Zn substituting for Al (site 4 of 4) in InGa<sub>3</sub>Al<sub>4</sub>N<sub>8</sub> (No. 156) (sublattice concentration 1/12) was studied in GGA-PBEsol (remark: doubtful), where its net spin magnetisation per cell equals 0.276 μB and its maximum atom-resolved spin moment equals 0.034 μB.
F substituting for O (site 1 of 2) in LaFeAl<sub>2</sub>O<sub>6</sub> (No. 146) (F doping level: 4.17%) was studied in r²SCAN (remark: not the ground state), where its net spin magnetisation per cell equals 19 μB and its maximum atom-resolved spin moment equals 4.000 μB.